Simulation summary

formula & symmetry & system & theory & remark & result \\
\hline
MgZn2O3 & Cmc21 & (110) surface, 9.7 Å film & r²SCAN & - & surface energy 1.3 J m⁻² \\
rhombohedral ordered Mg₀.₄Zn₀.₆O & R3m & Cl_O defect (site 2 of 5), 1 in 15 & PBE & - & unit-cell parameter a 3.322 Å; cell parameter along the c axis 40.52 Å; avg. dopant–NN distance (4 neighbors) 2.461 Å; relative change in mean atomic volume 4.944 % \\
AgTaS3 & Pnma & (001) surface, 18.4 Å film & PBEsol & - & surface energy 0.2 J m⁻² \\
CdMgHg2STe3 & Pm & - & PBE & - & calculated density 5.938 g/cc; average nearest-neighbor distance ⟨d_NN⟩ 2.698 Å; unit-cell parameter a 6.384 Å; lattice constant b 4.575 Å; cell parameter along the c axis 9.124 Å; β (conventional cell) 90.14 deg \\
rhombohedral B₂NP & R3m & (112̄0)-oriented surface, 8.7 Å film & PBE & - & valence band maximum below the vacuum level 4.6 eV \\
rhombohedral Ge₅Si & R3 & - & r²SCAN & - & computed gap between the highest occupied and lowest unoccupied levels 0.090 eV \\
tetragonal Si₂CGe & P4̄m2 & Va_Ge⁰ defect, 32-atom cell, from the pure elements & PBEsol & doubtful & E_form -0.2 eV \\
TaNbC2 & P4/mmm & Hf substituting for Nb, 1 in 8 & PBEsol & - & D(E) averaged from about 0.4 eV below to about 0.4 eV above E_F 0.325 states/eV per atom \\
Y3AlN4 & R-3m & (11-20) surface, 5.0 Å film & HSEsol & - & valence band maximum below the vacuum level 3.4 eV \\
SiGe & C2/c & (010) surface, 11.8 Å film, hydrogen-capped & PBEsol & - & CBM depth below vacuum 3.6 eV \\
PdSe2 & Pa-3 & I substituting for Se, 1 in 16 & LDA & - & D(E) averaged from about 0.4 eV below to about 0.4 eV above E_F 0.574 states/eV per atom \\
hexagonal Mo₃InTe₃ & P6₃/m & (0001)-oriented surface, 11.4 Å film & LDA & doubtful: it includes the strain energy of another functional's geometry & surface energy 1.0 J m⁻² \\